First-principles data

* BaAu2GaAl in P4/nmm, (100) surface, 4.6 Å film: DFT-PBEsol density of states within about 0.2 eV of the Fermi energy 0.681 states/eV per atom
* TaMoO4 in Cmmm, (100) surface, 13.9 Å film: HISS density of states within about 0.2 eV of the Fermi energy 0.325 states/eV per atom
* (100) intermetallic AuCu5 surface in Cmmm, orthorhombic, 11.0 Å film: mBEEF density of states within about 0.2 eV of the Fermi energy 0.294 states/eV per atom
* intermetallic Co2Ni2Cu in P-3m1, trigonal: DFT-HSE06 density of states within about 0.2 eV of the Fermi energy 0.378 states/eV per atom, spin polarisation of the electronic states near the Fermi level -44.34 %, largest on-site spin moment 2.071 Bohr magnetons